{"compound": "LiMgPdSn (1 1 0) surface", "space_group": "#216", "system": "4.5 Å thick", "method": "DFT (PBEsol)", "density of states within about 0.2 eV of the Fermi level [states/eV per atom]": 0.444}
{"compound": "Ba8Pd3Cu", "space_group": "#166", "system": "Li dopant on a Pd site (LiPd), on 1 of 6 sublattice sites", "method": "DFT (r2SCAN)", "lattice constant a [Å]": 9.380, "lattice constant c [Å]": 22.61, "mean distance from the doped site to its 6 nearest neighbours [Å]": 3.430, "change in volume per atom [%]": 1.990}
{"compound": "FeVO4", "space_group": "#74", "system": "neutral vacancy on the vanadium sublattice (v(V)), 24-atom supercell", "method": "hybrid DFT (HSE06)", "remark": "doubtful: the run may have ended in a false, metastable or unconverged electronic or spin state", "theoretical widest gap near the Fermi level [eV]": 0.867, "theoretical gap between filled and empty levels [eV]": 0.000, "net spin moment of the cell [μB]": 0.000, "largest spin moment on one atom [μB]": 3.550, "experimental value": "undoped FeVO4 (P-1): optical gap = 2.1 eV"}
{"compound": "Ga2Te5", "space_group": "#36", "system": "atomically thin sheet, 2 layers thick", "method": "HSE12s", "remark": "doubtful", "electron affinity [eV]": 4.0}
{"compound": "L12 TaIr3", "space_group": "Pm-3m", "system": "In substituting for Ir, 1 in 24", "method": "DFT (r2SCAN)", "lattice constant a [Å]": 3.913, "mean distance from the doped site to its 12 nearest neighbours [Å]": 2.823, "change in volume per atom [%]": 1.178}
{"compound": "Ca3PtZn3", "space_group": "#2", "method": "hybrid DFT (HSE06)", "density of states within about 0.4 eV of the Fermi level [states/eV per atom]": 0.492}
{"compound": "Cs2GeAs2", "space_group": "#72", "system": "neutral vacancy on the Ge sublattice (VGe), vs. pure elements, 30 atoms/cell", "method": "WC", "remark": "doubtful: it includes the strain energy of another functional's geometry", "formation energy [eV]": 3.6}
{"compound": "MgCdAgInS4", "space_group": "#8", "method": "hybrid DFT (HSE06)", "volume [Å³/atom]": 24}
{"compound": "Pb4SnSe5", "space_group": "#12", "method": "DFT (r2SCAN)", "formation energy [eV/atom]": -0.6}
{"compound": "Ti2Cr2C3 (0 0 1) surface", "space_group": "#12", "system": "9.6 Å thick", "method": "DFT (r2SCAN)", "remark": "doubtful: it includes the strain energy of another functional's geometry", "surface energy [J/m2]": 2.0}
{"compound": "Ti8Zn", "space_group": "I4/mmm", "system": "(110) surface, 12.2 Å film", "method": "DFT (PBEsol)", "density of states within about 0.2 eV of the Fermi level [states/eV per atom]": 1.770}
{"compound": "MgMnF4", "space_group": "#15", "method": "DFT (r2SCAN)", "volume [Å³/atom]": 11}
{"compound": "Al3BN2P2", "space_group": "P3m1", "method": "r²SCAN+D3(BJ)-ATM", "formation energy [eV/atom]": -0.8}
{"compound": "AgGa3Al", "space_group": "P63mc", "system": "(10-10) surface, 7.7 Å film", "method": "hybrid DFT (HSE06)", "remark": "doubtful: it includes the strain energy of another functional's geometry", "surface energy [J/m2]": 0.6}
{"compound": "VMo4 (1 0 0) surface", "space_group": "#12", "system": "12.6 Å thick", "method": "HISS", "density of states within about 0.2 eV of the Fermi level [states/eV per atom]": 0.489}
{"compound": "Y2MnPt3Al4", "space_group": "#21", "system": "Tl dopant on an Al site (TlAl) (site 2 of 3), on 1 of 12 sublattice sites", "method": "PBEsol+DMFT", "largest lasting moment of a d shell in the paramagnet [μB]": 3.200, "largest instantaneous moment of a d shell [μB]": 3.413}
{"compound": "Rh", "space_group": "R-3m", "system": "(0001) surface, 4.4 Å film", "method": "DFT (r2SCAN)", "surface energy [J/m2]": 2.2}
{"compound": "NiAs-type MgTe", "space_group": "P63/mmc", "system": "Sn substituting for Te, 1 in 36", "method": "r²SCAN+rVV10", "remark": "doubtful: it includes the strain energy of another functional's geometry", "substitution energy [eV]": 3.5}
{"compound": "Sn6TeSe3S4", "space_group": "#1", "method": "DFT (PBEsol)", "density [g/cm³]": 5.356, "mean distance to the nearest neighbour [Å]": 2.727, "lattice constant a [Å]": 7.782, "lattice constant b [Å]": 7.798, "lattice constant c [Å]": 7.852, "mean distance from Te to its 5 nearest neighbours [Å]": 3.061}
{"compound": "Zn4SSeTe2", "space_group": "#160", "system": "neutral S antisite on the Te site (STe) (site 1 of 2), 32-atom supercell", "method": "evGW0@r²SCAN", "theoretical widest gap near the Fermi level [eV]": 1.589, "theoretical gap between filled and empty levels [eV]": 1.589}
{"compound": "Ba2Cu3O5", "space_group": "#65", "method": "MACE-MPA-0 (machine-learned potential)", "volume [Å³/atom]": 16}
{"compound": "β-MoGe2", "system": "Zn dopant on a Ge site (ZnGe), on 1 of 18 sublattice sites", "method": "DFT (PBEsol)", "substitution energy [eV]": 0.5}
{"compound": "La5NiTe2 (0 1 0) surface", "space_group": "#55", "system": "12.5 Å thick", "method": "DFT (r2SCAN)", "density of states within about 0.2 eV of the Fermi level [states/eV per atom]": 1.103}
{"compound": "PdAg2GaF6", "space_group": "#2", "system": "neutral Pd antisite on the Ag site (PdAg), 30-atom supercell", "method": "r²SCAN+SOC", "remark": "doubtful: the average over energy may be far from the value at the Fermi level itself, and can even change the other way", "density of states within about 0.4 eV of the Fermi level [states/eV per atom]": 0.386}